Computed values

Formula & Symmetry & Functional & Remark & Result \\
\hline
Rb3YI6 & R-3 & HSE03 & doubtful & mh* (harmonic average over directions) 1.047 mₑ \\
ordered In0.5Al0.5Cl3 & C2 & SCAN & doubtful & mh* (harmonic average over directions) 2.383 mₑ \\
Ba2SeS5 & C2 & DFT-PBEsol & - & mh* (harmonic average over directions) 0.741 mₑ; Γ-point frequency of the computational cell's topmost phonon branch 466.4 cm⁻¹ \\
MgCuInTe3 & Cm & DFT-PBEsol & - & mh* (harmonic average over directions) 0.198 mₑ; Hill-averaged shear modulus GH 16.51 GPa; E_VRH 44.11 GPa; Poisson's ratio νH in the Hill approximation 0.336; longitudinal wave speed cL in a polycrystal 3.566 km s⁻¹; transverse wave speed cT in a polycrystalline solid 1.772 km s⁻¹ \\
MgLa2SiO6 & C2/m & DFT-PBEsol & - & mh* (harmonic average over directions) 1.674 mₑ; Hill-averaged shear modulus GH 52.50 GPa; E_VRH 143.3 GPa; Poisson's ratio νH in the Hill approximation 0.364; longitudinal wave speed cL in a polycrystal 6.169 km s⁻¹ \\
Sr2ScBiO6 & I4/m & TASK & doubtful & mh* (harmonic average over directions) 2.240 mₑ \\
RbSrCO3F & P-6m2 & MS2 & doubtful & mh* (harmonic average over directions) 2.055 mₑ \\
MgIn2S2Te2 & C2 & DFT (LDA) & doubtful & mh* (harmonic average over directions) 0.272 mₑ \\
CaAg2SiTe4 & I-42m & DFT-PBEsol & - & mh* (harmonic average over directions) 0.398 mₑ \\
RbYTe2 & R-3m & HLE17 & - & mh* (harmonic average over directions) 0.469 mₑ \\
ordered Ba0.5Sr0.5Ca2P2 & C2/m & mBEEF & doubtful & mh* (harmonic average over directions) 0.997 mₑ \\
Rb2SnH6 & Fm-3m & AM05 & - & mh* (harmonic average over directions) 0.999 mₑ \\